Crystal, Symmetry, Functional, Surface energy per unit area [J m⁻²]
Cu3GeSe4(102) surface, "I-42m, no. 121", r2SCAN meta-GGA, 0.48
ordered ZnIn0.75Al0.25PTe(10-14) surface, "R3m, no. 160", r2SCAN meta-GGA, 0.51